Computed values

rev-vdW-DF2//r2SCAN+rVV10 predicts that the reaction O-H* + Ge(NMe2)4 → O-Ge(NMe2)3* + HNMe2 (first ligand exchange) on hydroxylated α-Al2O3(0001), with 15.3 bridging OH per nm² (computational cell spanning 1.37 nm^2) (remark: not checked against measurements) has a binding energy of the reactant to the surface (negative if bound) of -0.97 eV, a net energy change from isolated reactants to isolated products of -0.56 eV, a reaction energy ΔE at the best site sampled, with reactants and products at infinite separation of -0.66 eV, a reaction energy ΔE_r before product desorption, referenced to the separated reactants of -1.03 eV and a desorption energy of the gaseous byproduct of 0.47 eV.
HSE06-D3(BJ)//r2SCAN+rVV10 predicts that the reaction O-Sn(NMe2)3* + O3 → O-Sn(NMe2)2(NMeCH2-OOOH)* (oxidant's insertion; following O-H* + Sn(NMe2)4 → O-Sn(NMe2)3* + HNMe2; the grafted Sn is bonded to one O and one OH of the surface) on hydroxylated rutile-SnO2(110) carrying 4.7 terminal OH nm⁻² and 4.7 bridging OH nm⁻² (1.29 nm² simulation cell) (remark: not checked against measurements; an electron probably moves on adsorption; sensitive to the slab's thickness; the starting surface has a lower form; the surface has already gained unpaired spins) has an E_ads of the unreacted molecule (negative = bound) of -0.67 eV.
r2SCAN+rVV10 predicts that the etch step (*O)2SiCl2 + HF(g) → (*O)SiCl2F + *OH (HF breaking the Si-O back bond; once the site has reacted with 1 HCl) on α-cristobalite SiO2(101) slab terminated with Cl at an areal density of 4.9 nm⁻² (lateral cell size: 1.63 nm²) (remark: not checked against measurements) has an adsorption energy ΔE_ads of the unreacted species (more negative = more strongly bound) of -0.28 eV, a ΔE_rxn from isolated reactants to product of 0.19 eV and a ΔE_rxn (separated reactants → product, best site found) of -0.64 eV.
ωB97M-V//r2SCAN+rVV10 predicts that the etch step (*N)2SiF2 + HBr(g) → (*N)SiBrF2 + *NH (HBr breaking the Si-N back bond; once the site has reacted with 1 HF; the site also has a dative bond to *NH2) on β-Si3N4(0001) with 6.0 × 10^14 cm⁻² NH2 and 6.0 × 10^14 cm⁻² NH (in-plane supercell area: 1.50 nm2) (remark: not checked against measurements; a proton is already shared or passed in the adsorbed state) has an adsorption energy E_ads prior to reaction, with negative values for exothermic adsorption of -1.15 eV.